crystal	system	theory	remark	average bond length d of surface F atoms with 1 cation neighbor [Å]	average Bader charge of surface F bonded to 1 cation [e]	mean cation–F bond length for 2-coordinate F at the surface [Å]	mean net Bader charge of surface F coordinated to 2 metal atoms [e]	mean cation–F bond length for 3-coordinate F at the surface [Å]	mean net Bader charge of surface F coordinated to 3 metal atoms [e]
a free-standing (101) film of 2 cation layers cut from tetragonal (P42/nmc) Hf0.5Zr0.5O2	indexed on a 3.6 × 3.6 × 5.2 Å cell, Hf and Zr in alternate planes, with 4 × (O replaced by 2 F) on each face per 45 Å² cell	r2SCAN+rVV10	not checked against measurements; the film left that phase as it relaxed, and what it became depends on the search; the phase may yet survive in DFT	1.87	-0.64	2.15	-0.74	2.21	-0.77